Computed values

Compound	Space group	System	Functional	Remark	Result
AgAuTe$_2$Se$_2$	No. 13	-	r2SCAN+rVV10	-	principal EFG component V$_{zz}$ at the Au site 22.9 ×10²¹ V/m²; EFG asymmetry parameter η at the Au site 0.10; absolute value of eQV_zz/h at the gold nucleus 303 MHz; Au NQR frequency ν$_{NQR}$ (highest line) 152 MHz
copper zinc tin sulphide (Cu$_2$ZnSnS$_4$)	No. 112	-	HSE06+SOC	-	undoped conductivity σ divided by scattering time τ at 600 K 1.9e-05 ×10¹⁸ per Ω m s
K$_6$FeF$_{12}$ (potassium iron fluoride)	No. 148	-	r2SCAN+U	-	K 3p electron count per atom (filled states) 6.0; band center ε_3p − E$_{VBM}$ of occupied K states -10.47 eV; Fe 3d electron count per atom (filled states) 5.5; band center ε_3d − E$_{VBM}$ of occupied Fe states -4.85 eV; F 2p electron count per atom (filled states) 5.6; band center ε_2p − E$_{VBM}$ of occupied F states -2.14 eV
Sr2FeTcO6	I4/m	-	r2SCAN meta-GGA	-	T$_C$ 174 K; mean-field estimate of the ordering temperature 230 K; Curie-Weiss temperature θ$_{CW}$ 230 K; width of the magnon spectrum 80 meV
CdIn$_4$P$_4$Se	No. 160	-	HSE06+SOC	-	S$_{undoped}$(600 K) with DOS scattering -1032 μV K⁻¹
HgPdP$_2$O$_7$	No. 15	300 K	r2SCAN meta-GGA	-	median mean free path Λ of thermal energy carriers 6.7 nm; median phonon lifetime (heat-carrying modes) 4.0 ps
germanium(II) telluride (GeTe)	No. 63	-	r2SCAN+rVV10 shifted to the HSE06 gap	-	α$_{dir}$(589 nm) 110 per μm
Ni-Rh-Cu compound Ni$_{14}$RhCu	No. 38	-	r2SCAN+SOC	-	magnetocrystalline anisotropy coefficient 0.026 MJ/m³; anisotropy energy E$_{ani}$ 0.0018 meV per magnetic atom
Li2AgSnF8	Cmmm	-	r2SCAN shifted to the HSE06 gap	-	constringence 7.9
CsRb$_2$IrBr$_6$ (cesium rubidium iridium bromide)	No. 59	193Ir Mössbauer spectrum	r2SCAN+rVV10	-	iridium quadrupole splitting Δ 0.17 mm/s; principal EFG component V$_{zz}$ at the Ir site 1.13 ×10²¹ V/m²; EFG asymmetry parameter η at the Ir site 0.05
A-site-ordered perovskite PrCu3Fe4O12	-	at 300 K	r2SCAN+U	-	percent 4-phonon contribution to τ⁻¹ of heat-carrying phonons 5; percentage contribution of tunneling to thermal conductivity 5
Ag(111) on LaOBr(001) (matlockite structure)	-	-	r2SCAN+rVV10	-	interface spacing 3.06 Å
Nb3Au2	I4/mmm	neutral Nb vacancy, site 4e at 0 0 0.4, Nb-rich	r2SCAN meta-GGA	ends as Au on Nb's site beside a vacancy of Au	defect formation energy 2.27 eV
HgP$_2$ (mercury phosphide)	No. 194	-	r2SCAN+rVV10 shifted to the HSE06 gap	-	computed onset energy in excess of the band gap E$_g$ 0.24 eV; ideal solar cell efficiency for a 0.5 μm thick absorber with direct absorption only 6.9 %
double perovskite barium magnesium tungstate	-	tungsten-site vacancy, defect formation energy minimized over growth conditions	r2SCAN with HSE06 band edges	-	ΔE$_f$(q = +3) with the Fermi energy at the VBM 1.48 eV; ΔE$_f$(q = +2) with the Fermi energy at the VBM 3.11 eV; ΔE$_f$(q = +1) with the Fermi energy at the VBM 4.78 eV; ΔE$_f$(q = -1) with the Fermi energy at the VBM 8.74 eV
Egyptian blue (calcium copper tetrasilicate)	-	300 K	r2SCAN meta-GGA	-	50% thermal conductivity accumulation frequency at 100 nm grain size 109 cm^-1; 90% thermal conductivity accumulation frequency at 100 nm grain size 399 cm^-1